compound & space group & experimental value & theory & remark & result \\
\hline
B24As3P & R3m & - & the RPA on formation and cohesion (on r2SCAN's orbitals) & - & ΔE$_{f}$^RPA -0.24 eV per atom; atomisation energy per atom within the random phase approximation (RPA) 5.46 eV per atom \\
TiZrO$_{4}$ & P2/c, monoclinic & TiZrO4 (Pbcn): formation enthalpy = -2024.1 kJ/mol (298 K) & the RPA on formation and cohesion (on r2SCAN's orbitals) & from hcp Zr and hcp Ti & ΔE$_{f}$^RPA -3.45 eV per atom \\
TiMo2N4 & C2/m & - & the RPA on formation and cohesion (on r2SCAN's orbitals) & from hcp Ti & ΔE$_{f}$^RPA -0.61 eV per atom \\
In(NO2)3 & R-3 & - & the RPA on formation and cohesion (on r2SCAN's orbitals) & from fcc In & ΔE$_{f}$^RPA -0.33 eV per atom \\
Fe2TiSi & Fm-3m & - & the RPA on formation and cohesion (on r2SCAN's orbitals) & from hcp Ti & ΔE$_{f}$^RPA -0.59 eV per atom \\
SrBC2 & P21/c & - & the RPA on formation and cohesion (on r2SCAN's orbitals) & - & ΔE$_{f}$^RPA -0.31 eV per atom; atomisation energy per atom within the random phase approximation (RPA) 5.64 eV per atom \\
orthorhombic IrSi & - & formation enthalpy = -128 kJ/mol (298 K) & the RPA on formation and cohesion (on r2SCAN's orbitals) & - & ΔE$_{f}$^RPA -0.64 eV per atom; atomisation energy per atom within the random phase approximation (RPA) 6.50 eV per atom \\
Y2Zr5O13 & P1 & - & the RPA on formation and cohesion (on r2SCAN's orbitals) & from hcp Zr & ΔE$_{f}$^RPA -3.78 eV per atom \\